| formula | space group | method | result | experiment |
|---|---|---|---|---|
| AgC$_4$N$_3$ | Ima2, No. 46 | r²SCAN+rVV10 | average QTAIM atomic volume of Ag 21.9 Å3; average QTAIM atomic volume of C 9.6 Å3; average QTAIM atomic volume of N 19.5 Å3 | - |
| IrF$_4$ | P2$_1$2$_1$2$_1$, No. 19 | r2SCAN meta-GGA | B/G 1.71; compressional wave velocity 3.34 km s⁻¹; transverse wave speed c$_T$ 1.91 km s⁻¹; mean sound speed 2.13 km s⁻¹; Debye temperature 273 K; amorphous limit of the lattice thermal conductivity 0.74 W/(m·K) | - |
| C$_4$H$_7$NO$_6$P$_2$S$_2$ | P$\bar{1}$, No. 2 | r²SCAN+rVV10 | dE_g/dP -103 meV/GPa; theoretical volumetric deformation potential of the energy gap 2.55 eV; theoretical dE_g^dir/d ln V 1.79 eV; bulk modulus (K) 24.7 GPa | - |
| Li$_4$FeWTe$_2$O$_{12}$ | P1, No. 1 | r²SCAN+U shifted to the HSE06 gap | zero-frequency electronic refractive index 2.26; high-frequency dielectric constant 5.11; refractive index at 589 nm 2.27; double refraction at long wavelengths 0.134; birefringence at a wavelength of 589 nm 0.168; direct absorption onset at α = 1 μm⁻¹ 1.09 eV | - |
| ZrMn2C2 | P-3m1 | r2SCAN meta-GGA | total magnetic moment per atom 0.00 μ_B/atom | - |
| Zr$_2$NiGa$_3$ | Cm, No. 8 | r2SCAN meta-GGA | shear modulus μ 75.8 GPa; elastic modulus (E) 191 GPa; Poisson coefficient 0.26; density ρ 7.52 g/cc; bulk modulus (K) 133 GPa; universal anisotropic index 0.26 | - |
| BiInS$_2$ | C2/m, No. 12 | r²SCAN+rVV10 | plasma frequency ω$_p$ 0.74 eV; RMS Fermi velocity 4.11 ×10⁵ m/s; figure of merit ρ$_{0λ}$ 409 ×10⁻¹⁶ Ω m²; lowest plasma frequency ω$_p$ 0.43 eV; Drude plasma energy (maximum over directions) 0.95 eV; ρλ product along the best axis 232 ×10⁻¹⁶ Ω m² | - |
| GdTi6Sn4 | R-3m | r2SCAN meta-GGA | nearest-neighbour Ti–Ti distance 2.80 Å; d$_{NN}$(Ti–Sn) 2.87 Å; d$_{NN}$(Gd–Sn) 2.96 Å | - |
| β-Cu$_2$V$_2$O$_7$ | - | r²SCAN+U | absolute value of the nuclear quadrupole coupling constant of vanadium 4.37 MHz; highest zero-field quadrupole resonance frequency of the V nuclei 0.926 MHz | - |
| struvite-type RbMgAsO$_4$·6H$_2$O | - | r²SCAN+rVV10 | absolute value of the nuclear quadrupole coupling constant of magnesium 3.41 MHz; highest zero-field quadrupole resonance frequency of the Mg nuclei 1.01 MHz; electric field gradient (EFG) V$_{zz}$ at arsenic nuclei 1.70 ×10²¹ V/m²; EFG asymmetry parameter η at the As site 0.96; absolute value of the nuclear quadrupole coupling constant of arsenic 12.8 MHz; highest zero-field quadrupole resonance frequency of the As nuclei 7.31 MHz | - |
| FrTl$_5$I$_6$ | C2/m, No. 12 | r²SCAN+rVV10 | electric field gradient (EFG) V$_{zz}$ at francium nuclei -4.57 ×10²¹ V/m²; EFG asymmetry parameter η at the Fr site 0.13 | - |
| SrYMg$_2$Au$_4$ | R$\bar{3}$m, No. 166 | r2SCAN meta-GGA | density of states at the Fermi level 0.50 per eV per atom | - |
| ZnS | P3m1, No. 156 | r2SCAN meta-GGA | dE_g/dP 59.2 meV/GPa; theoretical volumetric deformation potential of the energy gap -4.64 eV; theoretical dE_g^dir/d ln V -4.64 eV; bulk modulus (K) 78.5 GPa | ZnS (cubic, F-43m): bulk modulus = 76.5 GPa (single crystal, 293 K, from single-crystal elastic constants); ZnS (phase not stated): pressure slope of the gap = 65 meV/GPa (direct gap E0) |
| AuSn4Te5 | I4/mmm | r²SCAN+rVV10 | d$_{NN}$(Au–Te) 2.89 Å; d$_{NN}$(Sn–Te) 3.02 Å | - |
| Zr2AgSn | P4/mmm | r2SCAN meta-GGA | shear modulus μ 34.1 GPa; elastic modulus (E) 92.7 GPa; Poisson coefficient 0.36; density ρ 8.10 g/cc; bulk modulus (K) 108 GPa; universal anisotropic index 2.6 | - |
| Na$_3$AlS$_3$ | P2$_1$/c, No. 14 | r2SCAN meta-GGA | energy above the convex hull 0.0 meV atom⁻¹; cohesive energy 3.64 eV per atom; density ρ 2.07 g/cc | - |
| ScZn$_2$Sn | P4/mmm, No. 123 | r2SCAN meta-GGA | formation enthalpy -0.38 eV per atom | - |
| double perovskite LiSr2ReO6 | Fm-3m | r²SCAN + SOC | r2SCAN E$_g$ w/ SOC 2.10 eV | - |
| BaCaGe | P4/nmm, No. 129 | r2SCAN meta-GGA | per-atom electron population of the occupied Ba(5p) states 6.0; centre of gravity of the occupied Ba 5p states with respect to the top of the valence band -13.99 eV; per-atom electron population of the occupied Ge(4s) states 1.7; centre of gravity of the occupied Ge 4s states with respect to the top of the valence band -7.13 eV; per-atom electron population of the occupied Ge(4p) states 4.4; centre of gravity of the occupied Ge 4p states with respect to the top of the valence band -0.87 eV | - |
| Ca$_2$CuAu$_2$ | Immm, No. 71 | r2SCAN meta-GGA | electric field gradient (EFG) V$_{zz}$ at calcium nuclei -1.45 ×10²¹ V/m²; EFG asymmetry parameter η at the Ca site 0.36; absolute value of the nuclear quadrupole coupling constant of calcium 1.43 MHz; highest zero-field quadrupole resonance frequency of the Ca nuclei 0.303 MHz; electric field gradient (EFG) V$_{zz}$ at copper nuclei 5.34 ×10²¹ V/m²; EFG asymmetry parameter η at the Cu site 0.01 | - |
| Ba$_2$NiAgZn$_6$ | Fm$\bar{3}$m, No. 225 | r2SCAN meta-GGA | imaginary part of the interband dielectric function at 3 eV 11; imaginary part of the interband dielectric function at 5 eV 4.8 | - |
| C18H18S4 | P21/c | HSE06 hybrid DFT | theoretical direct band gap 2.92 eV; theoretical band gap with SOC 2.92 eV | - |
| Na$_3$PuO$_4$ | Cmmm, No. 65 | r²SCAN+U | theoretical band gap 1.84 eV | - |
| RbKSn$_2$Bi$_2$ | P3m1, No. 156 | r²SCAN+rVV10 | theoretical band gap 0.13 eV | - |